DFT results

With DD-PBE0 on HSE06 geometries, we obtain for Ga on Al's site next to Ti on Al's site in wurtzite AlN in P63mc (charge 0, spin 1/2, about C1 symmetry) a spin population summed over all Al atoms of 0.04 electrons, a spin population summed over all Ga atoms of 0.01 electrons, a spin population summed over all N atoms of 0.08 electrons and a spin population summed over all Ti atoms of 0.87 electrons.
Calculations on a pair made of a zinc atom occupying an aluminum lattice site and a carbon atom occupying an oxygen lattice site in sapphire (Al2O3) (charge 0, spin 1/2, about C1 symmetry) with r2SCAN on HSE06 geometries (remark: this charge is never the stable one) yield a spin population summed over all Al atoms of 0.06 electrons, a spin population summed over all C atoms of 0.68 electrons, a spin population summed over all O atoms of 0.23 electrons and a spin population summed over all Zn atoms of 0.03 electrons.